alpha-tungsten monoboride, uniaxial strain ∥ [110]: -2%
functional: PBEsol
energy difference ΔE with respect to the unstrained lattice: 8.019 meV per atom
uniaxial stress σ (positive in tension): -12.43 GPa

monoclinic ordered Hf0.5Zr0.5O2 (space group Pc), +1.5% isotropic strain within the (010) plane
functional: MACE-MPA-0 (machine-learned potential)
energy difference ΔE with respect to the unstrained lattice: 7.069 meV per atom
mean biaxial stress (tension positive): 6.506 GPa

high quartz (silica), uniaxial strain ∥ [11-20]: +1%, transverse dimensions constant
functional: PET-OMAD-S (machine-learned potential)
energy difference ΔE with respect to the unstrained lattice: 0.808 meV per atom
uniaxial stress σ (positive in tension): 1.878 GPa

InGa2As3 (space group I-4m2), +2.4% biaxial strain in the (001) plane, other dimensions held
functional: PBE
energy difference ΔE with respect to the unstrained lattice: 10.52 meV per atom
mean biaxial stress (tension positive): 2.720 GPa

SiGe (space group P-6m2), -1.5% biaxial strain in the (10-10) plane
functional: AM05
energy difference ΔE with respect to the unstrained lattice: 5.839 meV per atom
mean biaxial stress (tension positive): -2.990 GPa

cubic KCu3MnS4 (space group P-43m), (001)-plane biaxial strain: +1.5%, cell clamped out of plane
functional: MACE-MPA-0 (machine-learned potential)
energy difference ΔE with respect to the unstrained lattice: 2.520 meV per atom
mean biaxial stress (tension positive): 1.229 GPa

orthorhombic ordered Ga0.75Al0.25As (space group Amm2), uniaxial strain ∥ [001]: -4.5%, transverse dimensions constant
functional: GFN1-xTB (tight binding)
energy difference ΔE with respect to the unstrained lattice: 12.92 meV per atom
uniaxial stress σ (positive in tension): -4.045 GPa

orthorhombic ordered Si0.5Ge0.25Sn0.25 (space group Pmm2), uniaxial strain ∥ [001]: +3%
functional: PET-OMAD-S (machine-learned potential)
energy difference ΔE with respect to the unstrained lattice: 4.152 meV per atom
uniaxial stress σ (positive in tension): 1.971 GPa

MnFe2Ni9 (space group P-3m1), -1.5% uniaxial strain along [11-20]
functional: PET-OMat-S (machine-learned potential)
energy difference ΔE with respect to the unstrained lattice: 2.073 meV per atom
uniaxial stress σ (positive in tension): -4.093 GPa

BaMnO3 (space group P63cm), +1% uniaxial strain along [0001]
functional: MACE-MPA-0 (machine-learned potential)
energy difference ΔE with respect to the unstrained lattice: 0.959 meV per atom
uniaxial stress σ (positive in tension): 2.101 GPa

2H-silicon carbide, (0001)-plane biaxial strain: +2%, cell clamped out of plane
functional: PBE
energy difference ΔE with respect to the unstrained lattice: 14.50 meV per atom
mean biaxial stress (tension positive): 10.86 GPa

tetragonal potassium tetrafluoroaluminate (KAlF4) (space group I-4m2), +3% shear deformation between [100] and [001]
functional: PBEsol
energy difference ΔE with respect to the unstrained lattice: 0.643 meV per atom
tangential stress: 0.429 GPa